| formula | symmetry | case | theory | shortest helium-iridium distance [Å] | d(He–nearest ideal Ir site) [Å] | jump length of He [Å] |
|---|---|---|---|---|---|---|
| cubic Ir | Fm-3m | He hopping between interstitial positions, at the highest-energy saddle point for 3D diffusion, He coordinated by 2 Ir | r2SCAN | 1.68 | 1.36 | 1.30 |